crystal, symmetry, case, method, remark, result
cubic LiMg2Au, No. 225, -, r²SCAN, -, middle principal plasma frequency normalised by the highest 1
trigonal Ca4Hf5N8, No. 164, -, r2SCAN+rVV10, -, middle principal plasma frequency normalised by the highest 1
tetragonal CsCu2S2, No. 139, -, r2SCAN+rVV10, -, middle principal plasma frequency normalised by the highest 1
cubic LiCuSb, No. 216, -, r²SCAN, -, middle principal plasma frequency normalised by the highest 1
monoclinic CuZnS4, No. 14, -, r²SCAN, -, middle principal plasma frequency normalised by the highest 0.89; a* − b* 4
cubic BeAlB, No. 216, "wavelength: 250, thickness: 10", PBEsol, "only rough, in a semimetal", middle principal plasma frequency normalised by the highest 1
Na3Bi4Sb, P4/mmm, -, r2SCAN+rVV10, -, middle principal plasma frequency normalised by the highest 1
orthorhombic RbAu, No. 63, "wavelength: 633, thickness: 10", PBEsol, "only rough, in a semimetal", middle principal plasma frequency normalised by the highest 0.74
orthorhombic RaAc2Te3S3, No. 59, -, r2SCAN+rVV10, -, middle principal plasma frequency normalised by the highest 0.96
ScTiN2, R-3m, -, r²SCAN, -, middle principal plasma frequency normalised by the highest 1; mean interband contribution to Im ε between 800 and 2500 nm 4.5; spectrally averaged (700–1350 nm) volume-normalised absorption of a small nanosphere in water 17.8 μm² per μm³; spectrally averaged (400–700 nm) volume-normalised absorption of a small nanosphere in water 22.5 μm² per μm³
monoclinic Y6B7F6, No. 12, -, r2SCAN+rVV10, -, middle principal plasma frequency normalised by the highest 0.52
cubic MgPtPb, No. 216, -, r²SCAN, -, middle principal plasma frequency normalised by the highest 1; mean interband contribution to Im ε between 800 and 2500 nm 22.1; spectrally averaged (700–1350 nm) volume-normalised absorption of a small nanosphere in water 3.6 μm² per μm³; spectrally averaged (400–700 nm) volume-normalised absorption of a small nanosphere in water 30.6 μm² per μm³
BaCuSi, P63/mmc, -, r2SCAN+rVV10, -, middle principal plasma frequency normalised by the highest 1
AuCu3-type YPd3, -, -, r²SCAN, -, middle principal plasma frequency normalised by the highest 1
rhombohedral CaTaN2, No. 166, -, r²SCAN, -, middle principal plasma frequency normalised by the highest 1
sylvanite (AgAuTe4), -, -, r2SCAN+rVV10, "only rough, in a semimetal", middle principal plasma frequency normalised by the highest 0.97